rev-vdW-DF2 gives a parallel bilayer of H-MoTe2 midway between AbA BcB and AbA CaC stacking (under -2% biaxial strain, stacking listed bottom to top, anions in uppercase) (remark: not checked against measurements; sensitive to the choice of valence shells) a total energy referenced to the AbA BcB-stacked structure of 20.10 meV per unit cell and an interlayer distance between facing atomic planes of 3.631 Å.